Computed values

Crystal	Space group	Case	Functional	Remark	Surface energy [J/m2]
(11$\bar{2}$0)-oriented rhombohedral Fe$_2$LaSi surface	R$\bar{3}$m	film 8.1 angstroms in thickness	optPBE-vdW	doubtful: it includes the strain energy of another functional's geometry	1.64
Sc3Rh2PdGa3	P-62m	(10-10) surface, 12.4 Å film	r2SCAN	-	1.79
(001)-oriented tetragonal Fe$_2$Ge surface	I4/mmm	film 11.6 angstroms in thickness	r2SCAN	-	2.60
(010)-oriented triclinic Ag$_2$Au$_8$Cr surface	P$\bar{1}$	film 9.8 angstroms in thickness	SevenNet-0 (machine-learned potential)	not the ground state	0.83
(110)-oriented tetragonal CoFe$_6$ surface	I4/mmm	film 7.9 angstroms in thickness	EAM (force field)	-	1.53
(100)-oriented tetragonal Mo$_2$MgSi$_2$ surface	P4/mbm	film 6.6 angstroms in thickness	PET-OMAD-S (machine-learned potential)	-	2.50
(110)-oriented tetragonal Al$_2$SiTe surface	I$\bar{4}$2d	film 10.5 angstroms in thickness	HISS	doubtful: it includes the strain energy of another functional's geometry	0.78
(110)-oriented orthorhombic OsSi$_2$ surface	Cmce	film 9.5 angstroms in thickness	PBEsol	-	1.76
(11$\bar{2}$0)-oriented rhombohedral Al$_2$NiSr surface	R3m	film 6.3 angstroms in thickness	PBEsol	-	1.10
(100)-oriented tetragonal AlIn$_2$PSb$_2$ surface	I$\bar{4}$m2	film 6.6 angstroms in thickness	r2SCAN+D4	-	0.69
V2Ni13	P-1	(001) surface, 12.3 Å film	HSE06	doubtful: it includes the strain energy of another functional's geometry	2.40
(100)-oriented monoclinic SnPt$_2$SrAs surface	P2$_1$/m	film 9.1 angstroms in thickness	PBEsol	-	0.80